How well do first-principles methods describe LiNbO3-type MgTiO3?

### Lattice constant a
| source | value | notes |
|---|---|---|
| HSE06 | 5.06 Å | calculated |
| PBE | 5.113 Å | calculated |
| r²SCAN | 5.067 Å | calculated |
| PBEsol | 5.068 Å | calculated |
| expt. | 5.077 Å | LiNbO3-type, quenched from 21 GPa and 1600 °C, measured at ambient pressure, powder X-ray diffraction |

### Lattice constant c
| source | value | notes |
|---|---|---|
| PBEsol | 13.7 Å | calculated |
| HSE06 | 13.7 Å | calculated |
| r²SCAN | 13.73 Å | calculated |
| PBE | 13.89 Å | calculated |
| expt. | 13.716 Å | LiNbO3-type, quenched from 21 GPa and 1600 °C, measured at ambient pressure, powder X-ray diffraction |